NaAgSe (Pnma) / r2SCAN+rVV10, averaged at 300 K / avg. mh* 0.53 mₑ
LiAgO (Cmme) / DFT-HSE06 / computed smallest direct band-gap energy Eg,dir 2.79 eV